Simulation summary

Formula & Space group & Case & Functional & Remark & Result \\
\hline
Hf3PdNiSi3 & Amm2 & neutral silicon-on-palladium antisite, 48-atom cell, from the pure elements & r²SCAN & - & formation enthalpy 1.38 eV \\
Ta5VPt2 & P-4m2 & - & PBEsol & - & density of electronic states g(E) within roughly 0.4 eV on either side of the Fermi level 1.033 states/eV per atom; spin polarization ratio near the Fermi energy 4.77 %; max. atomic spin moment ms 0.433 μ_B; enthalpy of mixing ΔH_mix from the Pm-3n end members V3Pt and Ta3Pt 19.01 meV atom⁻¹ \\
Mn3Pd7 & C2/m & - & PBEsol & not the ground state & bulk modulus 172 GPa \\
AgCu(101) & P4/nmm & 8.3 Å film & PBEsol & - & density of electronic states g(E) within roughly 0.2 eV on either side of the Fermi level 0.320 states/eV per atom \\
Ag2Al(100) & P4/nmm & 10.0 Å film & r2SCAN+rVV10 & doubtful & density of electronic states g(E) within roughly 0.2 eV on either side of the Fermi level 0.332 states/eV per atom \\
MnCo3Al4(110) & P4/mmm & 6.0 Å film & PET-OMat-S (machine-learned potential) & - & surface energy per unit area 1.99 J m-2 \\
La2BiO2 & I4/mmm & beryllium-on-bismuth substitution, 1 in 5 & HSE06 & - & density of electronic states g(E) within roughly 0.4 eV on either side of the Fermi level 0.062 states/eV per atom \\
Ge2SeTe & Pmc2_1 & - & r2SCAN+rVV10 & - & formation enthalpy -0.09 eV per atom \\
NbRhCuIn & F-43m & - & AM05 & - & computed energy gap between occupied and unoccupied states 0.079 eV \\
ZrSHCl & R3m & neutral chlorine monovacancy, 28-atom cell & HLE17 & - & total magnetization of the cell 1 μ_B; max. atomic spin moment ms 0.179 μ_B \\
ScInAlN3 & P2/m & Sn substituting for Al, 1 in 4 & PBEsol & - & substitution energy 3.37 eV \\
Ba2CaBiO6(11-20) & R-3 & 6.1 Å film & r2SCAN+D3(BJ) & - & surface energy per unit area 1.08 J m-2 \\
La3CuSiSe7 & P6_3 & bismuth-on-selenium substitution (site 2 of 3), 1 in 14 & AM05 & doubtful: it includes the strain energy of another functional's geometry & substitution energy 3.18 eV \\
Ba3Se2Po(10-10) & P-3m1 & 4.1 Å film & HISS+SOC & - & E_vac − E_VBM 4.12 eV \\
In2Sn5(100) & Immm & 8.5 Å film & HSE12 & doubtful: it includes the strain energy of another functional's geometry & surface energy per unit area 0.32 J m-2 \\
SrIr2Si2 & - & (100) surface slab, about 8 Å thick (on the ordered crystal's own axes), with Ni for the outermost Ir & r²SCAN & - & density of electronic states g(E) within roughly 0.2 eV on either side of the Fermi level 0.624 states/eV per atom \\
HgPbO3 & R-3 & - & r²SCAN & - & formation enthalpy -0.71 eV per atom \\
Ta4PtNi(101) & P4/mcc & 5.9 Å film & PET-OMat-S (machine-learned potential) & - & surface energy per unit area 2.49 J m-2 \\
Sn5Te6(110) & C2/m & 18.6 Å film & HSE06 & - & computed electronic band gap 0.00 eV \\
AgIn5(010) & Cmmm & 6.5 Å film & LDA & doubtful: it includes the strain energy of another functional's geometry & surface energy per unit area 0.52 J m-2 \\
Ga2Al2AsSb3 & C2 & neutral native gallium interstitial, 32-atom cell & LDA & - & computed widest gap in the density of states around EF 0.465 eV; computed energy gap between occupied and unoccupied states 0.000 eV \\
CaNi3CuB & P6/mmm & gold-on-copper substitution, 1 in 6 & r2SCAN+rVV10 & - & substitution energy -0.57 eV \\
Rb2PdCl3I & Amm2 & - & PBEsol & - & bulk modulus 12 GPa \\
La2AgZn3Ga4 & P-4m2 & - & r2SCAN+SOC & - & density of electronic states g(E) within roughly 0.4 eV on either side of the Fermi level 0.342 states/eV per atom \\
ZrTiSe3Te & Pm & - & rev-vdW-DF2 & - & density of electronic states g(E) within roughly 0.4 eV on either side of the Fermi level 0.343 states/eV per atom \\
FeRh2S4 & Fd-3m & - & optB88-vdW & - & density of electronic states g(E) within roughly 0.4 eV on either side of the Fermi level 0.654 states/eV per atom \\
RbGaSbH & P3m1 & Te substituting for Sb, 1 in 9 & LDA & - & computed widest gap in the density of states around EF 0.441 eV; computed energy gap between occupied and unoccupied states 0.000 eV \\
Sc3Cu & Pnma & - & r²SCAN & - & length of lattice vector a 6.248 Å; lattice parameter b 8.808 Å; length of lattice vector c 6.077 Å; ρ_calc 3.941 g/cm³; average nearest-neighbor distance 2.592 Å; shortest interatomic distance 2.549 Å \\
NiAgCu2In2(11-20) & P3m1 & 6.6 Å film & optPBE-vdW & doubtful & density of electronic states g(E) within roughly 0.2 eV on either side of the Fermi level 0.454 states/eV per atom \\
InGa2PAs2 & Cm & neutral P vacancy, 36-atom cell, from the pure elements & vdW-DF2 & doubtful: it includes the strain energy of another functional's geometry & formation enthalpy 1.66 eV \\
Mo2C(11-20) & R-3m & 7.4 Å film & PET-OMat-S (machine-learned potential) & - & surface energy per unit area 2.89 J m-2 \\
Ta5Ga3 & I4/mcm & (100) surface, 10.2 Å film & HSE12s & - & computed electronic band gap 0.00 eV \\